First-principles data

We ran RPBE on rescaled r2SCAN geometries on a pair of Si atoms, each substituting for Ru, in Ru (#194) (96-site supercell, pair separation 4.69 Å, lattice-site separation 4.69 Å, 2 common host neighbors) (remark: the same calculation in r2SCAN missed its lab check on indium's pairs in Cu and Ag; the interaction reaches far, so further shells and periodic images may matter) and found that its binding energy (positive for attraction) is 0.045 eV.

We ran RPBE on rescaled r2SCAN geometries on the Mn_Mo-O_i pair in Mo (#229) (108-site supercell, pair separation 3.90 Å, 1 common host neighbor, O coordinated by 6 Mo) (remark: not checked against measurements; the functionals find different magnetic states) and found that its binding energy (positive for attraction) is 0.011 eV.